DFT results

## HgTe in P3221
HSE06 with spin-orbit coupling results
excess of the least direct gap over the band gap with spin-orbit coupling in HSE06: 0.05 eV

## ordered InSb0.125As0.875 in F-43m
HSE06 with spin-orbit coupling results
excess of the least direct gap over the band gap with spin-orbit coupling in HSE06: 0.00 eV